| Formula | Space group | Case | Functional | Remark | Result |
|---|---|---|---|---|---|
| pristine (0001) facet of alpha-Al<sub>2</sub>O<sub>3</sub> | - | band of the antisymmetric Si-C stretch of CH3 bonded to Si (mixed with the rock of CH3 bonded to Si; one mode per cell) at the reacting site after the step SiMe3Cl → SiMe3* + Cl*, A<sub>cell</sub> = 1.4 nm² | rev-vdW-DF2 | such values missed their lab check in r2SCAN+rVV10; other bonds also changed, which the equation doesn't show; the product may have lower forms | harm. freq. 678 cm-1 |
| SiO<sub>2</sub> on polar GaN surfaces | - | Si atom (bonded to 1 H at 1.48 Å and 3 O at 1.62 to 1.63 Å; 2.6 Å from the defect's centre; 2.3 Å into the amorphous SiO2 from the interface at the Ga face (0001) of GaN) at an O vacancy (charge +2; 2.5 Å into the amorphous SiO2 from the interface at the Ga face (0001) of GaN) in a stack | PBEsol ΔSCF on HSE06 geometries | atoms' shifts narrowly missed their lab check; one small model of the interface; a bond of the stack has broken; this charge may be bound only by the small cell; the frozen core made Si's shifts 12% too large in test molecules | Si 2p core-level shift relative to the same atom in the defect-free structure 0.29 eV; initial-state contribution to the Si 2p core-level shift relative to the same atom without the defect 0.46 eV; final-state relaxation contribution to the Si 2p BE shift vs. the same atom with no defect -0.17 eV |
| the aqueous cleavage of the Sn-O bond of Sn(OH)F2-OSn(OH)3 (a cluster model of SnO2) by HF2⁻ | - | 3 further explicit waters, etchant at 1 mol/L, a path on which the metal first binds the new group | ωB97M-V/C-PCM//B3LYP-D4 | this method missed its lab check; the metal has fewer neighbors than in many solids, so may react far more easily than its film; the metal may hold too few waters; ωB97M-V's barriers on metals are below measured ones; forms with a further bridge, which can be much lower, were left out | largest free energy barrier at 25 °C measured from the reactants or any preceding minimum 78.1 kJ/mol; base-10 logarithm of the per-bond Eyring rate in s⁻¹ at 25 °C and an etchant concentration of 1 mol L⁻¹ -0.9 |
| Cu2O | Pn-3m | Zn on Cu's site, charge -1, atom: O with 3 Cu at 1.83 to 1.88 Å and 1 Zn at 1.98 Å, 2.0 Å from the defect | HSE06 ΔSCF on r²SCAN geometries | such values missed their lab check | ΔE<sub>B</sub>(O 1s) relative to the perfect crystal -1.31 eV |
| amorphous SiO2 with 4.1 F per nm² | - | ligand transfer F* + HI → I* + HF, which hands I to a top Si atom (originally bonded to 3 O and 1 F), 1.45 nm² cell | ωB97M-V//r²SCAN+rVV10 | r2SCAN+rVV10 missed its lab check on barriers; one patch of a glass that a learned potential made; the surface is metastable, as it has a lower form | activation energy from the adsorbed state 2.11 eV; apparent activation barrier relative to the separated reactants 1.78 eV; reverse activation barrier relative to the adsorbed products 1.19 eV; E<sub>a</sub>,overall (largest rise from any state to a later one, incl. desorption) 2.11 eV |
| polar orthorhombic (Pca21) HfO<sub>2</sub> with La on 6.25% of the cation sites and compensating vacancies on 1.56% of the O sites | - | biaxially strained (+2%) (001) film, single Hf<sub>30</sub>La<sub>2</sub>O<sub>63</sub> SQS, coherent polarization reversal through the tetragonal structure | PBEsol | not checked against measurements; the tetragonal structure is no minimum here, so the path may pass by others | polarization switching barrier 52.8 meV per formula unit; end-point energy difference of the switching path (final minus initial) at fixed dopant arrangement 36.0 meV per formula unit; P<sub>sp</sub> (half the switching charge along c) 40.9 μC/cm2 |
| monoclinic HfO2 | P21/c | W on Hf's site next to a vacancy of O, charge +1, spin 1/2, on the O site with 4 Hf at a mean 2.20 Å, about C1 symmetry, nucleus: Hf with 7 O at 2.03 to 2.25 Å, 3.34 Å from the atom with the most spin | HSE06 | hardly checked against measurements for such a metal; the isotropic part lacks core polarization | smallest-magnitude principal value of the ¹⁷⁷Hf hyperfine tensor 10.8 MHz; ¹⁷⁷Hf A-tensor eigenvalue of intermediate magnitude 11.3 MHz; principal component of A(¹⁷⁷Hf) with the largest absolute value 12.5 MHz |
| atomic O on the Mo/Si-terminated tetragonal MoSi2(110) surface | - | oxygen overlayer of 5.6 atoms/nm² (3 per cell), most loosely bound atom at its most stable binding site, others left adsorbed | rev-vdW-DF2 | - | ν<sub>min</sub>(O) (lowest of 3 modes, fixed host) 401 cm-1; wavenumber ν̃ of the second highest of three localised oxygen vibrations in a static lattice 451 cm-1; O vib. freq. (fixed host, max. of 3 modes) 560 cm-1 |
| amorphous Ga-Zn oxide (Ga:Zn = 1:1) | - | H atom (of a hydroxyl; nearest O at 1.028 and 1.54 Å; its O has Zn at 1.99 Å (which has 4 O), Zn at 2.01 Å (4 O), Zn at 2.04 Å (4 O)) at interstitial H (charge -1; as a hydroxyl; nearest metals Zn at 2.2 Å, Zn at 2.3 Å, Zn at 2.4 Å, Zn at 2.5 Å and Zn at 2.8 Å) | r2SCAN | such values missed their lab check, which had only other elements; a learned potential made the glass; metals trap two of the electrons; includes a lasting rearrangement of the glass | nuclear quadrupole coupling constant C_Q of ²H 0.138 MHz; asymmetry η<sub>Q</sub> of the quadrupole coupling tensor 0.09 |
| H interstitial close to the Si(111)/Si<sub>3</sub>N<sub>4</sub> interface | - | 1.3 Å into the amorphous Si3N4 from interface 2, bonded to 1 N at charge +1, bonded to 1 N at charge -1, Fermi level at the VBM of Si, against H2 molecules | HSE06 | one site in one model; its rebonding leaves an atom further out short of a bond; the H stays a proton, with its electrons on the stack's own atoms; not checked against measurements | formation energy (q = 0) 0.63 eV |
| AlMe2(OiPr) adsorbed on Ge(100)-(2×1), with one Cl on each dimer atom | - | adsorbed without dissociation, 0.78/nm² | r²SCAN+rVV10 | at best metastable, as a reacted form is lower in r2SCAN+rVV10 | E<sub>def</sub>,surf 0.01 eV; adsorbate distortion energy 0.05 eV; adsorbate-surface interaction energy relative to the deformed fragments -0.54 eV; nonlocal correlation contribution to the adsorption energy (dispersion) -0.34 eV |
| gaseous Re(OOH)F5 | - | - | ωB97M-V//ωB97X-D3(BJ) | - | lowest-energy spin multiplicity 2 |